Simulation summary

compound  symmetry  system  functional  formation energy [eV]
MgIn3  Pm-3m  neutral In vacancy, In-rich  r2SCAN meta-GGA  0.37